First-principles data

LAK on r²SCAN geometries predicts that an In atom (bonded to 5 O; 2.60 Å from the defect) at an O vacancy (charge +2; the missing O was bonded to 2 In and 2 Zn; nearest metals Zn at 1.6 Å, Zn at 1.9 Å, In at 2.5 Å, In at 2.6 Å and Ga at 3.0 Å) in a-InGaZnO₄ obtained at a quenching rate of 270 K ps⁻¹ (remark: such values missed their lab check, which had only other elements; a learned potential made the glass; includes a lasting rearrangement of the glass) has a ¹¹⁵In NMR quadrupolar coupling parameter C_Q of 236 MHz.